Calculated properties

With DD-PBE0 on HSE06 geometries, we obtain for the La–Nb complex (La_Hf–Nb_Hf) in baddeleyite-type HfO₂ (charge +1, spin 1/2, about C1 symmetry, nucleus: Nb with 7 O at 1.87 to 2.27 Å, part of the defect, 4.62 Å from the atom with the most spin) (remark: transition-metal guests' couplings missed their lab check) an isotropic hyperfine parameter a(⁹³Nb) of -0.12 MHz and an anisotropic hyperfine constant b of ⁹³Nb (A∥ = a + 2b) of 0.20 MHz.